Calculated properties

- WTa2Hf2C5 (R-3m), neutral V_C defect (next to 3 Ta and 3 W), 40-atom supercell: r2SCAN+SOC density of states within about 0.4 eV of the Fermi energy 0.258 states/eV per atom
- InCuSc (P63/mmc), Hf_Sc defect, 1-in-12 replacement: PET-MAD-S 1.6 (machine-learned potential) substitution energy E_sub 0.5 eV
- ScGeO (P4/nmm), (100) surface plane, 7.4 Å thick film: mBEEF E_vac − EF 4.1 eV
- Mo3V8 (C2/m), (100) surface plane, 10.7 Å thick film: HSE E_vac − EF 3.6 eV
- ZrHfCS (R3m), (11-20) surface plane, 6.7 Å thick film: HSE density of states within about 0.2 eV of the Fermi energy 0.308 states/eV per atom
- TlKCl2 (R3m), Eu_K defect, 1-in-7 replacement: HSE theoretical widest band gap in the vicinity of the Fermi level 2.231 eV, theoretical energy gap between occupied and unoccupied states 0.965 eV, total spin magnetic moment of the cell 8 Bohr magnetons, highest spin moment of any atom 6.923 Bohr magnetons
- AgAu2 (I41/amd): r²SCAN density of states within about 0.4 eV of the Fermi energy 0.289 states/eV per atom
- Ga2In2S5Se (C2): DFT-LDA (remark: doubtful: it includes the strain energy of another functional's geometry) heat of formation -0.6 eV/atom
- Cu2Mg (P63/mmc), (10-10) surface plane, 12.8 Å thick film: r2SCAN+D3(BJ)-ATM surface energy 1.5 J m⁻²
- Al3In2P2As3 (Imm2), (100) surface plane, 6.1 Å thick film: GGA-PBEsol E_vac − E_CBM 5.0 eV
- NbZr2CN2 (P-3m1): HSE density of states within about 0.4 eV of the Fermi energy 0.257 states/eV per atom
- Cu2Au8Mn, (110) film, thickness ≈ 8 Å, indices referred to the ordered cell, Hg substituted for the outermost Au: BEEF-vdW magnetization M 0.4 μB/atom